With HSE06, we obtain for aluminum substituting for gallium (site 2 of 2) in In4Ga3Sb7 in I-4m2, no. 119 (1 in 6) a calculated width of the largest electronic gap close to EF of 0.431 eV and a calculated energy gap between occupied and unoccupied states of 0.431 eV.